| formula | symmetry | case | functional | remark | result |
|---|---|---|---|---|---|
| Sr2RaF6 (100) | I4/mmm | d_slab = 4.2 Å | HLE16 | - | E_vac − E_CBM 1.32 eV |
| Rh2P2SeS | P21 | - | hybrid DFT (HSE06) | - | mean interatomic distance between selenium and its 4 nearest neighbouring atoms 2.404 Å; mean interatomic distance between sulfur and its 4 nearest neighbouring atoms 2.359 Å |
| Ga2PtY3Mg3 | P31m | neutral Y antisite on the Mg site (Y(Mg)), 27-atom host supercell, chemical potentials taken from the elemental phases | DFT (r2SCAN) | - | energy of formation 0.21 eV |
| MgScAu4Zn2 | R-3m | neutral Au-on-Zn antisite, 32-atom cell | optB88-vdW | - | density of states N(E) averaged over approximately EF ± 0.4 eV 0.341 states/eV per atom |
| PtNb | P4/mmm | Zr dopant on a Nb site (Zr(Nb)), 1 out of 16 | r2SCAN+rVV10 | - | density of states N(E) averaged over approximately EF ± 0.4 eV 0.596 states/eV per atom |
| Pd7NiY2P4 | C2/m | dopants far apart | hybrid DFT (HSE06) | - | density of states N(E) averaged over approximately EF ± 0.4 eV 0.297 states/eV per atom |
| VTa4HfC4 | P2/m | B dopant on a C site (B(C)) (next to 2 Hf, 3 Ta and 1 V), 1 out of 16 | DFT-PBEsol | - | density of states N(E) averaged over approximately EF ± 0.4 eV 0.305 states/eV per atom |
| spinel zinc gallate | Fd-3m | - | hybrid DFT (HSE06) | - | calculated width of the largest electronic gap close to EF 4.367 eV; calculated gap between the highest occupied and lowest unoccupied levels 4.367 eV |
| Al3GaLa | I4mm | neutral Al vacancy (V(Al)) (5-fold site), 45-atom simulation cell | r2SCAN+D4 | - | density of states N(E) averaged over approximately EF ± 0.4 eV 0.427 states/eV per atom |
| rhombohedral CuLaO3 | - | - | HISS | - | density of states N(E) averaged over approximately EF ± 0.4 eV 0.165 states/eV per atom |
| MoTi5 | P-1 | neutral Mo vacancy (V(Mo)), 36-atom simulation cell | DFT (r2SCAN) | - | max. displacement of host atoms 0.213 Å |
| In3AsSb2 | P3m1 | neutral Sb vacancy (V(Sb)) (site 1 of 4), 36-atom host supercell, chemical potentials taken from the elemental phases | DFT-PBEsol | doubtful | energy of formation 2.04 eV |
| AgNCO | Cmcm | Fe substituting for Ag, 1 in 8 | r2SCAN+rVV10 | - | lattice parameter b 10.71 Å; c 5.765 Å; average of the 2 shortest interatomic distances from the doping site 1.991 Å; relative variation of the volume per atom -2.889 % |
| Ir2La3Ca2 (110) | C2/m | d_slab = 3.7 Å | DFT (r2SCAN) | - | density of states N(E) averaged over approximately EF ± 0.2 eV 0.885 states/eV per atom |
| AuPd2Pt (11-20) | C2/m | d_slab = 6.9 Å | EAM (force field) | - | surface energy per unit area 1.79 J/m^2 |
| Co5B2Si | Fmmm | Ir substituting for Co (3-fold site), 1 in 20 | DFT (r2SCAN) | - | density of states N(E) averaged over approximately EF ± 0.4 eV 0.482 states/eV per atom; spin polarization around the Fermi energy -25.96 %; total magnetic moment per cell 21.31 μ_B; maximum local spin moment 1.311 μ_B |
| MgScZr2 | P4mm | (110) surface, 11.1 Å film | DFT (r2SCAN) | - | mean nearest-neighbor separation 3.092 Å; film thickness t from the outermost nuclear positions 9.202 Å; shortest interatomic distance 3.011 Å |
| La2MnNiO6 | P21/c | (010) surface, 5.4 Å film | HSEsol | - | maximum local spin moment 2.679 μ_B |
| BaRh2GeP | I4mm | (100) surface, 6.0 Å film | DFT (r2SCAN) | - | surface energy per unit area 1.29 J/m^2 |
| blue gold (In2Au) | - | Gd dopant on an In site (Gd(In)), 1 out of 16 | MS0 | doubtful | density of states N(E) averaged over approximately EF ± 0.4 eV 0.339 states/eV per atom |
| Sn4CoFe | I422 | neutral Co vacancy (V(Co)), 24-atom host supercell, chemical potentials taken from the elemental phases | vdW-DF-cx | doubtful: it includes the strain energy of another functional's geometry | energy of formation 0.38 eV |
| Sn2Ti3N5 (100) | C2/m | d_slab = 5.0 Å | DFT-PBEsol | - | work function 3.82 eV |
| Ga6PdPtBa2 (11-20) | R-3m | d_slab = 6.5 Å | DFT (r2SCAN) | - | mean nearest-neighbor separation 2.656 Å; film thickness t from the outermost nuclear positions 5.432 Å; shortest interatomic distance 2.426 Å |
| AgC2N3 (silver dicyanamide) | Pnma | Mo dopant on an Ag site (Mo(Ag)), 1 out of 8 | DFT (r2SCAN) | doubtful: differences from other cells or methods may come from unequal k-meshes, smearings or other settings | maximum local spin moment 2.483 μ_B |
| AlGa3In4P8 | Pm | neutral In vacancy (V(In)) (site 1 of 4), 32-atom simulation cell | DFT (r2SCAN) | - | mean radial displacement of the defect's first coordination shell (positive outward) -0.136 Å; max. displacement of host atoms 0.304 Å |
| Nb3Se4 | P63/m | - | DFT (r2SCAN) | - | density of states N(E) averaged over approximately EF ± 0.4 eV 0.409 states/eV per atom |
| SrMgZnGe2 | I-4m2 | - | PET-MAD-S 1.6 (machine-learned potential) | - | formation energy -0.50 eV per atom |
| VZrHfS6 | P312 | freestanding sheet, 1 ML | rVV10 | - | density of states N(E) averaged over approximately EF ± 0.2 eV 0.554 states/eV per atom; spin polarization around the Fermi energy 99.55 %; maximum local spin moment 1.029 μ_B |
| AuYLaSi3 | Fmmm | neutral native Si interstitial (Si(i)), 24-atom host supercell, chemical potentials taken from the elemental phases | vdW-DF | doubtful: it includes the strain energy of another functional's geometry | energy of formation 2.68 eV |
| RhCa2 | Fm-3m | Pt dopant on a Rh site (Pt(Rh)), 1 out of 16 | HSE12s | - | density of states N(E) averaged over approximately EF ± 0.4 eV 0.509 states/eV per atom |
| HfNb2Ir9 | P-3m1 | - | OFR2 | - | density of states N(E) averaged over approximately EF ± 0.4 eV 0.479 states/eV per atom; excess enthalpy over a mechanical mixture of Pm-3m NbIr3 and Pm-3m HfIr3 -14.58 meV atom⁻¹ |
| Ag2Pd3Sn | C2/m | (010) surface, 6.2 Å film | DFT (r2SCAN) | - | density of states N(E) averaged over approximately EF ± 0.2 eV 0.438 states/eV per atom |